Crystal, Symmetry, Case, Functional, Remark, Calculated band gap [eV]
orthorhombic Ba3 Ge2 Sn2, Immm, on the lattice of Ba3Ga2Ge2, PBEsol, -, 0.0
C12Cl8N4O2, C2/m, -, r2SCAN+D4, -, 1.2
trigonal Ga2 S2 Se3 Zn2, P-3m1, -, HSE06+D3(BJ), -, 1.5
orthorhombic Pt8 Ta1 Zr1, Cmmm, on the lattice of ZrTaAu8, LDA, -, 0.0
cubic Ga2 N1 Sc6, Fm-3m, -, mTASK, -, 0.0
H4MnNBr3, P63, -, HSE06, not the ground state, 4.0
trigonal Br2 Cl1 Rb3, P-3m1, on the lattice of Cs3ClBr2, GW (G0W0 from HSE06), -, 7.2
NpCo2Ge2, I4/mmm, -, PBEsol+SOC, -, 0.0
orthorhombic Ag1 Al2 Li1 Se8 Sn2, Imm2, +1% uniaxial strain along [001], HSE06, -, 0.8
C7H6ClNO2, P-1, at 4.5 GPa, DD-r2SCANH, -, 5.7
orthorhombic Cd1 Hg2 S2 Se1, Cmc2_1, at 3 GPa, B3LYP, -, 1.2
monoclinic B3 In1 N4, Cm, -, HLE17, -, 0.7